When the gas-phase DI channel e⁻ + GeCl₃I → 2e⁻ + GeCl₃⁺ + I is calculated with CCSD(T)//ωB97X-D3(BJ) (remark: not checked against measurements), the 0 K thermochemical threshold energy is 10.98 eV.
We ran PBE0-D3(BJ)//ωB97X-D3(BJ) on the gas-phase dissociative electron attachment e⁻ + AsHMe → AsH + CH3⁻ (remark: not checked against measurements) and found that its 0 K thermochemical threshold energy is 2.58 eV.
We ran ωB97M-V//ωB97X-D3(BJ) on the gas-phase dissociative ionization e⁻ + i-C4H10 → iBu + H⁺ + 2 e⁻ (parent molecule: isobutane) and found that its 0 K thermochemical threshold energy is 17.76 eV.
We ran PBE0-D3(BJ)//ωB97X-D3(BJ) on the gas-phase dissociative ionization e⁻ + guan → (CH3)2CHNC(N(CH3)2)NC(CH3)2 + H⁺ + 2 e⁻ (parent molecule: the neutral radical of the N,N'-diisopropyl-2-dimethylamidoguanidinato ligand) (remark: not checked against measurements) and found that its 0 K thermochemical threshold energy is 14.79 eV.
We ran ωB97M-V//ωB97X-D3(BJ) on the gas-phase dissociative ionization e⁻ + SO2Br2 → SOBr2⁺ + O + 2 e⁻ (remark: not checked against measurements) and found that its 0 K thermochemical threshold energy is 14.17 eV.
We ran PBE0-D3(BJ)//ωB97X-D3(BJ) on the gas-phase dissociative ionization e⁻ + CF3OCHF2 → CF3OCHF⁺ + F + 2 e⁻ (parent molecule: difluoromethyl trifluoromethyl ether) and found that its 0 K thermochemical threshold energy is 13.07 eV.
When the gas-phase dissociative ionization e⁻ + MgCp(SMe) → Mg(SMe)⁺ + Cp + 2 e⁻ is calculated with PBE0-D3(BJ)//ωB97X-D3(BJ) (remark: not checked against measurements), the 0 K thermochemical threshold energy is 10.55 eV.
We ran r2SCAN-D4//ωB97X-D3(BJ) on the gas-phase dissociative ionization e⁻ + HtBu-amd → tBu-amd⁺ (rearranged) + H + 2 e⁻ (parent molecule: N,N'-di-tert-butylacetamidine) and found that its 0 K thermochemical threshold energy is 9.24 eV.
We ran ωB97M-V//ωB97X-D3(BJ) on the gas-phase dissociative ionization e⁻ + SiHF2Cl → SiF2Cl + H⁺ + 2 e⁻ (remark: not checked against measurements) and found that its 0 K thermochemical threshold energy is 17.61 eV.
When the gas-phase dissociative electron attachment e⁻ + SiMe2(NH2)2 → SiMe(NH2)2⁻ + CH3 is calculated with PBE0-D3(BJ)//ωB97X-D3(BJ) (remark: not checked against measurements), the 0 K thermochemical threshold energy is 3.18 eV.
When the formation of the Sn(OH)₃⁺/Cl⁻ ion pair in electron collisions with free SnCl(OH)₃ molecules is calculated with B2GP-PLYP-D3(BJ)//ωB97X-D3(BJ) (remark: not checked against measurements), the 0 K thermochemical threshold energy is 8.22 eV.
When the gas-phase ion-pair formation e⁻ + Nb(NtBu)F3 → Nb(NtBu)F2⁺ + F⁻ + e⁻ is calculated with ωB97M-V//ωB97X-D3(BJ) (remark: not checked against measurements), the 0 K thermochemical threshold energy is 10.48 eV.
We ran B2GP-PLYP-D3(BJ)//ωB97X-D3(BJ) on the gas-phase ion-pair formation e⁻ + HfCp(NMe2) → Hf(NMe2)⁺ + Cp⁻ + e⁻ (remark: not checked against measurements) and found that its 0 K thermochemical threshold energy is 8.22 eV.
When the gas-phase DI channel e⁻ + GeHI₃ → 2e⁻ + GeHI₂⁺ + I is calculated with r2SCAN-D4//ωB97X-D3(BJ) (remark: not checked against measurements), the 0 K thermochemical threshold energy is 10.11 eV.
When the gas-phase dissociative electron attachment e⁻ + BCl2(OH) → BCl(OH)⁻ (as loosely held pieces) + Cl is calculated with ωB97M-V//ωB97X-D3(BJ) (remark: not checked against measurements), the 0 K thermochemical threshold energy is 3.14 eV.
We ran ωB97M-V//ωB97X-D3(BJ) on the gas-phase dissociative electron attachment e⁻ + Al(NEtMe)2 → Al(NEtMe) + NEtMe⁻ (remark: not checked against measurements) and found that its 0 K thermochemical threshold energy is 1.22 eV.
We ran CCSD(T)//ωB97X-D3(BJ) on the ionizing collision of an electron with a free RhO molecule yielding Rh + O⁺ + 2e (remark: not checked against measurements; some of this molecule's thresholds have a large triples correction; a ground state's spin is unsure; an atom's spin-orbit lowering may be too small) and found that its 0 K thermochemical threshold energy is 17.62 eV.
We ran B2GP-PLYP-D3(BJ)//ωB97X-D3(BJ) on ion-pair production in the gas phase (e + SnCl₄(PH₃) → PH₃⁺ + SnCl₄⁻ + e) (remark: not checked against measurements) and found that its 0 K thermochemical threshold energy is 7.38 eV.
When the gas-phase dissociative ionization e⁻ + AsH2(OEt) → AsH2⁺ + OEt + 2 e⁻ is calculated with CCSD(T)//ωB97X-D3(BJ) (remark: not checked against measurements; a structure keeps a stray imaginary mode), the 0 K thermochemical threshold energy is 12.23 eV.
When the gas-phase dissociative ionization e⁻ + VO(OMe)2 → V(OMe)2⁺ + O + 2 e⁻ is calculated with ωB97M-V//ωB97X-D3(BJ) (remark: not checked against measurements; unsure, as CCSD(T) disagrees), the 0 K thermochemical threshold energy is 12.82 eV.
When the gas-phase DI channel e⁻ + WO(NH₂)₂ → 2e⁻ + W(NH₂)₂⁺ + O is calculated with PBE0-D3(BJ)//ωB97X-D3(BJ) (remark: not checked against measurements), the 0 K thermochemical threshold energy is 14.20 eV.
We ran r2SCAN-D4//ωB97X-D3(BJ) on the gas-phase dissociative ionization e⁻ + Al(NMe2) → Al⁺ + NMe2 + 2 e⁻ (remark: not checked against measurements) and found that its 0 K thermochemical threshold energy is 9.69 eV.
We ran PBE0-D3(BJ)//ωB97X-D3(BJ) on the gas-phase dissociative electron attachment e⁻ + ZnCl(OiPr) → Zn(OiPr)⁻ + Cl (remark: not checked against measurements) and found that its 0 K thermochemical threshold energy is 2.79 eV.
We ran CCSD(T)//ωB97X-D3(BJ) on dissociative electron ionisation of an isolated SiHFI₂ molecule giving neutral SiFI₂, H⁺ and 2 outgoing electrons (remark: not checked against measurements) and found that its 0 K thermochemical threshold energy is 17.35 eV.